- tetragonal Ru2CoCuAl2 (#123), (110) face, 8.2 Å thick film: r2SCAN mean density of states in a window of roughly ±0.2 eV centred on E_F 0.914 states/eV per atom
- monoclinic AgCu9 (#12), (100) face, 16.2 Å thick film: r2SCAN mean density of states in a window of roughly ±0.2 eV centred on E_F 0.254 states/eV per atom
- Au2Zn3 (Fdd2): AM05 mean density of states in a window of roughly ±0.2 eV centred on E_F 0.244 states/eV per atom
- hexagonal BaAg2Al (#194), (10-10) face, 4.0 Å thick film: PBEsol mean density of states in a window of roughly ±0.2 eV centred on E_F 0.828 states/eV per atom
- hexagonal TaWGe (#189), (10-10) face, 6.1 Å thick film: r2SCAN mean density of states in a window of roughly ±0.2 eV centred on E_F 0.630 states/eV per atom
- LaZnSi (I-4m2): r2SCAN mean density of states in a window of roughly ±0.2 eV centred on E_F 0.576 states/eV per atom
- tetragonal CaPt2GeSi (#129): rev-vdW-DF2 mean density of states in a window of roughly ±0.2 eV centred on E_F 0.455 states/eV per atom
- Sc3In2Se6 (C2/m), (010) surface, 11.5 Å film: r2SCAN mean density of states in a window of roughly ±0.2 eV centred on E_F 0.243 states/eV per atom
- Ca2AgAuAs2, (11-20) surface slab, ~9 Å thick, outermost Ag replaced by Hg: PBEsol mean density of states in a window of roughly ±0.2 eV centred on E_F 0.376 states/eV per atom
- tetragonal V3Ag2 (#139), (110) face, 8.5 Å thick film: HSE06 mean density of states in a window of roughly ±0.2 eV centred on E_F 0.554 states/eV per atom
- TiCo3, (0001) surface slab, ~8 Å thick, outermost Ti replaced by Ta: WC mean density of states in a window of roughly ±0.2 eV centred on E_F 0.941 states/eV per atom, spin polarization near the Fermi level -53.90 %, maximum site-projected spin moment 1.165 Bohr magnetons
- MgTaGe (P4/nmm), (001) surface, 14.0 Å film: HSE06 mean density of states in a window of roughly ±0.2 eV centred on E_F 0.461 states/eV per atom
- Rh2CuAl (Fm-3m), (110) surface, 8.3 Å film: PBEsol mean density of states in a window of roughly ±0.2 eV centred on E_F 0.953 states/eV per atom
- trigonal In2Sn7 (#162), (10-10) face, 9.9 Å thick film: LDA (remark: doubtful: the cells may differ in a second way, such as a distortion that only some of them made, so their differences needn't come from the stated change) mean density of states in a window of roughly ±0.2 eV centred on E_F 0.446 states/eV per atom
- W2Cr, (101) surface slab, thickness ≈ 12 Å, indexed as {310} in the underlying cubic cell: optB88-vdW mean density of states in a window of roughly ±0.2 eV centred on E_F 0.769 states/eV per atom
- Cr2Al (P-3m1): HISS mean density of states in a window of roughly ±0.2 eV centred on E_F 0.397 states/eV per atom, Fermi velocity averaged over the Fermi surface 6.323 10⁵ m/s
- BaAg2Sb2 (P4/nmm): PBEsol mean density of states in a window of roughly ±0.2 eV centred on E_F 0.330 states/eV per atom, Hill-averaged shear modulus G_H 19.74 GPa, aggregate Young's modulus Y (VRH) 53.44 GPa, elastic stiffness constant C11 83.07 GPa, elastic stiffness constant C12 41.47 GPa, elastic stiffness constant C13 55.08 GPa
- hexagonal BaZn (#194), (10-10) face, 12.0 Å thick film: PBEsol mean density of states in a window of roughly ±0.2 eV centred on E_F 0.913 states/eV per atom
- Nb3W2Mo (P4mm), (110) surface, 9.0 Å film: BEEF-vdW mean density of states in a window of roughly ±0.2 eV centred on E_F 0.887 states/eV per atom
- Y3RhPd2Sn3 (P-62m), (10-10) surface, 13.0 Å film: mBEEF mean density of states in a window of roughly ±0.2 eV centred on E_F 0.503 states/eV per atom
- rhombohedral Ag2MoBr6 (#148): LDA mean density of states in a window of roughly ±0.2 eV centred on E_F 0.528 states/eV per atom, spin polarization near the Fermi level 99.32 %, maximum site-projected spin moment 1.676 Bohr magnetons
- orthorhombic TiNbMoCo (#44): HSE06 mean density of states in a window of roughly ±0.2 eV centred on E_F 0.707 states/eV per atom, Fermi velocity averaged over the Fermi surface 4.497 10⁵ m/s
- tetragonal TiTaNb2N4 (#99), (110) face, 8.6 Å thick film: r2SCAN+D3(BJ)-ATM mean density of states in a window of roughly ±0.2 eV centred on E_F 0.406 states/eV per atom
- cubic BaSrIn (#216), (110) face, 5.8 Å thick film: mTASK mean density of states in a window of roughly ±0.2 eV centred on E_F 1.545 states/eV per atom
- CaCu4Zn2, (101) surface slab, thickness: approx. 8 Å, indexing: ordered cell, substitution: Au for outermost Cu: LDA (remark: doubtful) mean density of states in a window of roughly ±0.2 eV centred on E_F 0.345 states/eV per atom
- tetragonal Ti2PdSi2 (#127), (100) face, 6.2 Å thick film: optB88-vdW mean density of states in a window of roughly ±0.2 eV centred on E_F 0.810 states/eV per atom
- tetragonal Mg3IrAu2 (#123): LDA mean density of states in a window of roughly ±0.2 eV centred on E_F 0.296 states/eV per atom
- trigonal TaMo5 (#164), (10-10) face, 3.9 Å thick film: r2SCAN mean density of states in a window of roughly ±0.2 eV centred on E_F 1.023 states/eV per atom
- LaIrAs2, (11-20) surface slab, thickness: approx. 10 Å, indexing: ordered cell, substitution: Y for outermost La: HISS mean density of states in a window of roughly ±0.2 eV centred on E_F 0.260 states/eV per atom
- monoclinic CoNi2Sn4 (#12): r2SCAN+rVV10 mean density of states in a window of roughly ±0.2 eV centred on E_F 0.521 states/eV per atom
- BaSrAl2 (Cmcm), (110) surface, 4.4 Å film: MS1 mean density of states in a window of roughly ±0.2 eV centred on E_F 0.711 states/eV per atom
- monoclinic ScZr2Au6 (#12): vdW-DF3-opt2 mean density of states in a window of roughly ±0.2 eV centred on E_F 0.428 states/eV per atom